Calculated properties

1. clean TiN(100), HfCl4 adsorbed on a full inhibitor layer of acetylacetone (enol) (bound by Hacac → C5H7O2* + ½ H2; 3.4 per nm²), less one molecule per cell,, 1.78 nm² surface unit cell, gas-phase pressure of 10 Pa: transition-state theory on r2SCAN+rVV10 (remark: not checked against measurements; it binds more strongly between the inhibitors; with estimated vibrations) log10 of the fractional coverage of physisorbed or chemisorbed intact molecules in equilibrium with the gas at 250 °C, not counting reactions -9.9
2. clean Si0.25Ge0.75(001)-2×1, band of the antisymmetric Ge-H stretch of GeH3 bonded to Si (one mode per cell) at the reacting site after the step GeH4(g) → GeH3* + H* (at the two atoms of one dimer (bare Si and bare Si)), cell area 2.5 nm²: PBEsol (remark: not checked against measurements; the product may have lower forms) out-of-plane IR intensity per cell 0.4 km/mol